Formula  Symmetry  Theory  Elastic shear modulus [GPa]  Modulus of elasticity in tension [GPa]
titanium tantalum gold boride Ti$_2$TaAu$_2$B$_4$  P-3m1  DFT-r2SCAN  101  259
Zn2SI2  P3m1  r2SCAN+rVV10  15  39
calcium rhenium oxide Ca$_2$Re$_3$O$_{12}$  C2/c  DFT-r2SCAN  22  56
AlF3  Cmmm  DFT-r2SCAN  53  132
Hf$_5$C$_4$N  Immm  DFT-r2SCAN  205  484
bismuth copper oxide BiCuO$_2$  P2$_1$/m  r2SCAN+U  18  46
neodymium oxide (Nd$_2$O$_3$)  R-3c  DFT-r2SCAN  51  135
samarium protactinium oxide SmPaO$_4$  I4$_1$/amd  DFT-r2SCAN  82  216
magnesium mercury zinc oxide Mg$_{24}$HgZn$_7$O$_{32}$  P-42m  DFT-r2SCAN  110  271
CoSc9Ga2Ta3Nb9O48  P1  DFT-r2SCAN  72  191
titanium gallium nitride Ti$_4$GaN$_2$  Cmcm  DFT-r2SCAN  121  300
zirconium aluminum carbide ZrAl$_8$C$_7$  R-3m  DFT-r2SCAN  132  317
Rh2GaAs  P21  r2SCAN+rVV10  53  138
Ga$_2$GeTe  P-4m2  r2SCAN+rVV10  34  85
titanium cobalt silicide Ti$_4$Co$_7$Si$_4$  C2/c  DFT-r2SCAN  111  283
potassium bismuth telluride KBiTe$_2$  R-3m  r2SCAN+rVV10  18  44